First-principles data

Cu$_5$Si$_2$S$_7$ (space group Cc, no. 9) by DFT-r2SCAN -> heat of formation -0.54 eV per atom